Simulation summary

monoclinic C13H9ClF5N in Pc, No. 7
functional: r2SCAN+rVV10
electron density of states mass: 1.7 m_e
effective density of conduction states at 300 K: 5.5e+19 per cm³
distance to the next conduction band: 0.04 eV
hole mass: 32 m_e
hole density of states mass: 20 m_e
effective density of valence states at 300 K: 2.2e+21 per cm³

triclinic C10H16Cl4CuN2 in P1, No. 1
functional: r2SCAN+rVV10
electron density of states mass: 12 m_e
effective density of conduction states at 300 K: 1.1e+21 per cm³
distance to the next conduction band of its spin: 0.05 eV
distance to the conduction bottom of the other spin: 1.61 eV
hole density of states mass: 16 m_e
effective density of valence states at 300 K: 1.7e+21 per cm³

monoclinic Na1 Ni3 O6 in C2/m, No. 12
functional: r2SCAN+U
electron density of states mass: 3.1 m_e
effective density of conduction states at 300 K: 1.3e+20 per cm³
distance to the next conduction band of its spin: 0.16 eV
distance to the conduction bottom of the other spin: 0.28 eV
hole mass: 17 m_e
hole density of states mass: 17 m_e

monoclinic H8 K2 Mg1 N4 in P2_1/c, No. 14
functional: r2SCAN
electron density of states mass: 0.47 m_e
effective density of conduction states at 300 K: 8e+18 per cm³
distance to the next conduction band: 0.88 eV
hole mass: 9.8 m_e
hole density of states mass: 13 m_e
effective density of valence states at 300 K: 1.2e+21 per cm³

Li3Sc2PuS6 in C2/m
functional: r2SCAN
electron density of states mass: 16 m_e
effective density of conduction states at 300 K: 1.6e+21 per cm³
distance to the next conduction band of its spin: 0.00 eV
hole density of states mass: 21 m_e
effective density of valence states at 300 K: 2.4e+21 per cm³
distance to the next valence band of its spin: 0.11 eV

tetragonal Dy1 Na2 O4 Pr1 in I-4m2, No. 119
functional: r2SCAN
electron density of states mass: 0.41 m_e
effective density of conduction states at 300 K: 6.6e+18 per cm³
distance to the next conduction band: 0.26 eV
hole mass: 1.0 m_e
hole density of states mass: 5.1 m_e
effective density of valence states at 300 K: 2.9e+20 per cm³

monoclinic Pu2 Rb3 Te6 U1 in C2/m, No. 12
functional: r2SCAN+rVV10
electron density of states mass: 6.5 m_e
effective density of conduction states at 300 K: 4.1e+20 per cm³
distance to the next conduction band of its spin: 0.01 eV
distance to the conduction bottom of the other spin: 1.00 eV
hole mass: 3.4 m_e
hole density of states mass: 2.8 m_e

tetragonal ordered Sr0.5Ca0.5FeAsF in P4mm, No. 99
functional: r2SCAN
electron density of states mass: 3.7 m_e
effective density of conduction states at 300 K: 1.8e+20 per cm³
distance to the next conduction band of its spin: 0.01 eV
hole mass: 0.77 m_e
hole density of states mass: 1.8 m_e
effective density of valence states at 300 K: 6.1e+19 per cm³

tetragonal Al1 As1 S4 in P-42c, No. 112
functional: r2SCAN+rVV10
electron density of states mass: 1.3 m_e
effective density of conduction states at 300 K: 3.6e+19 per cm³
distance to the next conduction band: 0.38 eV
hole mass: 1.5 m_e
hole density of states mass: 1.3 m_e
effective density of valence states at 300 K: 3.8e+19 per cm³

rhombohedral H6 K2 O6 Pb1 in R-3, No. 148
functional: r2SCAN
electron density of states mass: 0.50 m_e
effective density of conduction states at 300 K: 8.9e+18 per cm³
distance to the next conduction band: 4.42 eV
hole mass: 4.7 m_e
hole density of states mass: 11 m_e
effective density of valence states at 300 K: 9.3e+20 per cm³

C14H32N2O8P2 in P-1
functional: r2SCAN+rVV10
electron density of states mass: 3.9 m_e
effective density of conduction states at 300 K: 1.9e+20 per cm³
distance to the next conduction band: 0.30 eV
hole mass: 17 m_e
hole density of states mass: 12 m_e
effective density of valence states at 300 K: 1.1e+21 per cm³

monoclinic Hg1 Nd2 O4 in C2/m, No. 12
functional: r2SCAN
electron density of states mass: 1.3 m_e
effective density of conduction states at 300 K: 3.9e+19 per cm³
distance to the next conduction band: 1.38 eV
hole mass: 4.6 m_e
hole density of states mass: 9.6 m_e
effective density of valence states at 300 K: 7.5e+20 per cm³

tetragonal Ag1 Gd1 Se2 in I4_1md, No. 109
functional: r2SCAN+rVV10
electron density of states mass: 0.61 m_e
effective density of conduction states at 300 K: 1.2e+19 per cm³
distance to the next conduction band of its spin: 0.02 eV
hole mass: 0.45 m_e
hole density of states mass: 1.6 m_e
effective density of valence states at 300 K: 5.2e+19 per cm³

tetragonal Ca2 Cs1 F7 Rb2 in I4/mmm, No. 139
functional: r2SCAN
electron density of states mass: 0.59 m_e
effective density of conduction states at 300 K: 1.2e+19 per cm³
distance to the next conduction band: 1.26 eV
hole mass: 16 m_e
hole density of states mass: 16 m_e
effective density of valence states at 300 K: 1.7e+21 per cm³

orthorhombic C7H6BNO2 in Fdd2, No. 43
functional: r2SCAN+rVV10
electron density of states mass: 10 m_e
effective density of conduction states at 300 K: 8.5e+20 per cm³
distance to the next conduction band: 0.00 eV
hole mass: 41 m_e
hole density of states mass: 23 m_e
effective density of valence states at 300 K: 2.7e+21 per cm³

triclinic C7H10N2O2 in P-1, No. 2
functional: r2SCAN+rVV10
electron density of states mass: 5.6 m_e
effective density of conduction states at 300 K: 3.3e+20 per cm³
distance to the next conduction band: 0.20 eV
hole mass: 7.0 m_e
hole density of states mass: 8.7 m_e
effective density of valence states at 300 K: 6.4e+20 per cm³

monoclinic Ge2 Np1 O8 Rb3 in C2/m, No. 12
functional: r2SCAN
electron density of states mass: 10 m_e
effective density of conduction states at 300 K: 8e+20 per cm³
distance to the next conduction band of its spin: 0.00 eV
distance to the conduction bottom of the other spin: 0.60 eV
hole mass: 6.6 m_e
hole density of states mass: 5.3 m_e

trigonal Ba1 Mo2 O8 V1 in P-3m1, No. 164
functional: r2SCAN+U
electron density of states mass: 2.8 m_e
effective density of conduction states at 300 K: 1.2e+20 per cm³
distance to the next conduction band of its spin: 0.00 eV
distance to the conduction bottom of the other spin: 0.10 eV
hole mass: 2.6 m_e
hole density of states mass: 3.6 m_e

monoclinic In5 S6 Tl1 in P2_1/m, No. 11
functional: r2SCAN+rVV10
electron density of states mass: 1.0 m_e
effective density of conduction states at 300 K: 2.6e+19 per cm³
distance to the next conduction band: 0.22 eV
hole mass: 0.51 m_e
hole density of states mass: 0.60 m_e
effective density of valence states at 300 K: 1.2e+19 per cm³

monoclinic ordered Rb0.5Na0.5YCl4 in P2/m, No. 10
functional: r2SCAN+rVV10
electron density of states mass: 4.6 m_e
effective density of conduction states at 300 K: 2.4e+20 per cm³
distance to the next conduction band: 0.53 eV
hole mass: 7.6 m_e
hole density of states mass: 11 m_e
effective density of valence states at 300 K: 9.3e+20 per cm³

monoclinic Li3 Mg2 O6 W1 in C2/m, No. 12
functional: r2SCAN+U
electron density of states mass: 7.3 m_e
effective density of conduction states at 300 K: 5e+20 per cm³
distance to the next conduction band of its spin: 0.16 eV
hole mass: 16 m_e
hole density of states mass: 19 m_e
effective density of valence states at 300 K: 2e+21 per cm³

MgInNpCl6 in P-31c
functional: r2SCAN+rVV10
electron density of states mass: 24 m_e
effective density of conduction states at 300 K: 3e+21 per cm³
distance to the next conduction band of its spin: 0.00 eV
distance to the conduction bottom of the other spin: 0.83 eV
hole mass: 28 m_e
hole density of states mass: 15 m_e

monoclinic K2 Mo3 Ni2 O12 in P2_1/c, No. 14
functional: r2SCAN+U
electron density of states mass: 5.3 m_e
effective density of conduction states at 300 K: 3.1e+20 per cm³
distance to the next conduction band of its spin: 0.00 eV
distance to the conduction bottom of the other spin: 0.10 eV
hole density of states mass: 11 m_e
effective density of valence states at 300 K: 9.4e+20 per cm³

tetragonal ordered Ba0.5Sr0.5F2 in I4_1/amd, No. 141
functional: r2SCAN
electron density of states mass: 0.52 m_e
effective density of conduction states at 300 K: 9.4e+18 per cm³
distance to the next conduction band: 0.53 eV
hole mass: 5.3 m_e
hole density of states mass: 17 m_e
effective density of valence states at 300 K: 1.8e+21 per cm³

trigonal ordered Cs0.5Na0.5AgPo in P-3m1, No. 164
functional: r2SCAN+rVV10
electron density of states mass: 0.060 m_e
effective density of conduction states at 300 K: 3.7e+17 per cm³
distance to the next conduction band: 0.39 eV
hole mass: 0.43 m_e
hole density of states mass: 0.88 m_e
effective density of valence states at 300 K: 2.1e+19 per cm³

triclinic C11H15NO3 in P-1, No. 2
functional: r2SCAN+rVV10
electron density of states mass: 3.9 m_e
effective density of conduction states at 300 K: 1.9e+20 per cm³
distance to the next conduction band: 0.25 eV
hole mass: 3.9 m_e
hole density of states mass: 5.3 m_e
effective density of valence states at 300 K: 3.1e+20 per cm³

RbUO2(AsO4) in C2/c
functional: r2SCAN
electron density of states mass: 47 m_e
effective density of conduction states at 300 K: 8.1e+21 per cm³
distance to the next conduction band: 0.00 eV
hole mass: 3.7 m_e
hole density of states mass: 3.4 m_e
effective density of valence states at 300 K: 1.6e+20 per cm³

tetragonal Br8 Fe1 Li6 in I4/mmm, No. 139
functional: r2SCAN+U
electron density of states mass: 15 m_e
effective density of conduction states at 300 K: 1.4e+21 per cm³
distance to the next conduction band of its spin: 0.21 eV
hole density of states mass: 20 m_e
effective density of valence states at 300 K: 2.2e+21 per cm³
distance to the next valence band of its spin: 0.05 eV

orthorhombic In1 Li1 O4 Pb1 in Imma, No. 74
functional: r2SCAN
electron density of states mass: 0.34 m_e
effective density of conduction states at 300 K: 5e+18 per cm³
distance to the next conduction band: 1.81 eV
hole mass: 2.4 m_e
hole density of states mass: 5.2 m_e
effective density of valence states at 300 K: 3e+20 per cm³

orthorhombic La1 N2 O1 Ta1 in Pmc2_1, No. 26
functional: r2SCAN
electron density of states mass: 0.63 m_e
effective density of conduction states at 300 K: 1.3e+19 per cm³
distance to the next conduction band: 0.57 eV
hole mass: 2.1 m_e
hole density of states mass: 3.5 m_e
effective density of valence states at 300 K: 1.6e+20 per cm³

orthorhombic Bi1 Mg2 O6 P1 in Pnma, No. 62
functional: r2SCAN
electron density of states mass: 2.5 m_e
effective density of conduction states at 300 K: 1e+20 per cm³
distance to the next conduction band: 0.00 eV
hole mass: 2.7 m_e
hole density of states mass: 13 m_e
effective density of valence states at 300 K: 1.1e+21 per cm³

Fr2Cu3SnF12 in R-3m
functional: r2SCAN
electron density of states mass: 3.5 m_e
effective density of conduction states at 300 K: 1.6e+20 per cm³
distance to the next conduction band of its spin: 0.73 eV
distance to the conduction bottom of the other spin: 0.49 eV
hole mass: 6.3 m_e
hole density of states mass: 4.0 m_e